DFT results

According to DFT (r2SCAN), neutral v_Ga (site 2 of 3) in Ba2ZnGa4Ge3 (P-4m2) (30-site supercell) has an average outward displacement of the defect's nearest neighbors of 0.120 Å and a maximum displacement of a host atom from its unrelaxed position of 0.141 Å. At the DFT (r2SCAN) level, neutral v_Zr in ZrPd2Si2 (I4/mmm) (25-site supercell) shows an average outward displacement of the defect's nearest neighbors of 0.002 Å and a maximum displacement of a host atom from its unrelaxed position of 0.051 Å. At the DFT (r2SCAN) level, a neutral Rh vacancy (next to 2 Ga, 8 Rh and 2 V) in VRh6Ga (P4/mmm) (32-atom cell) shows an average outward displacement of the defect's nearest neighbors of -0.025 Å and a maximum displacement of a host atom from its unrelaxed position of 0.062 Å. According to DFT (r2SCAN), a neutral Au vacancy in Ba3Au (Cmcm) (24-atom cell) has an average outward displacement of the defect's nearest neighbors of 0.060 Å and a maximum displacement of a host atom from its unrelaxed position of 0.087 Å. At the DFT (r2SCAN) level, neutral v_Ir in Sc2IrPd3Si4 (P-4m2) (40-site supercell) shows an average outward displacement of the defect's nearest neighbors of 0.000 Å and a maximum displacement of a host atom from its unrelaxed position of 0.068 Å. At the DFT (r2SCAN) level, neutral Ti_In in Ti2Ir2In (P4/mbm) (30-site supercell) shows an average outward displacement of the defect's nearest neighbors of 0.010 Å and a maximum displacement of a host atom from its unrelaxed position of 0.154 Å. According to r²SCAN+rVV10, neutral W_Te (site 1 of 4) in ordered W0.25Mo0.75STe (Cm) (24-site supercell) has an average outward displacement of the defect's nearest neighbors of -0.069 Å and a maximum displacement of a host atom from its unrelaxed position of 1.053 Å. At the DFT (r2SCAN) level, neutral v_Cd (site 3 of 3) in ordered Mg0.25Cd0.75S0.75Se0.25 (P3m1) (32-site supercell) shows an average outward displacement of the defect's nearest neighbors of -0.165 Å and a maximum displacement of a host atom from its unrelaxed position of 0.174 Å. At the DFT (r2SCAN) level, neutral In_Cu in InCuHfSe3 (Cmcm) (36-site supercell) shows an average outward displacement of the defect's nearest neighbors of 0.128 Å and a maximum displacement of a host atom from its unrelaxed position of 0.186 Å. According to DFT (r2SCAN), a neutral P vacancy (site 1 of 3) in In5GaP6 (C2) (36-atom cell) has an average outward displacement of the defect's nearest neighbors of -0.296 Å and a maximum displacement of a host atom from its unrelaxed position of 0.432 Å. At the DFT (r2SCAN) level, neutral v_Ba (next to 6 Au, 1 Ba and 6 Ge) in Ba4Au5Ge3 (Cm) (36-site supercell) shows an average outward displacement of the defect's nearest neighbors of -0.027 Å and a maximum displacement of a host atom from its unrelaxed position of 0.317 Å. At the DFT (r2SCAN) level, neutral v_Zr (6-fold site) in Zr3C2Sn MAX phase (36-site supercell) shows an average outward displacement of the defect's nearest neighbors of 0.153 Å and a maximum displacement of a host atom from its unrelaxed position of 0.154 Å. At the DFT (r2SCAN) level, neutral v_F in LiRaFeF6 (P312) (27-site supercell) shows an average outward displacement of the defect's nearest neighbors of 0.235 Å and a maximum displacement of a host atom from its unrelaxed position of 0.723 Å. According to DFT (r2SCAN), neutral Al_Ti in Ti6Al2N (P-3m1) (27-site supercell) has an average outward displacement of the defect's nearest neighbors of -0.018 Å and a maximum displacement of a host atom from its unrelaxed position of 0.083 Å. At the DFT (r2SCAN) level, neutral Mo_Al in Ti3MoAl2 (P-3m1) (54-site supercell) (remark: doubtful: a label or description may not fit the structure that was computed) shows an average outward displacement of the defect's nearest neighbors of -0.036 Å. According to DFT (r2SCAN), neutral Sc_Sb (site 2 of 2) in ScSb (P63/mmc) (32-site supercell) has an average outward displacement of the defect's nearest neighbors of 0.212 Å and a maximum displacement of a host atom from its unrelaxed position of 0.217 Å.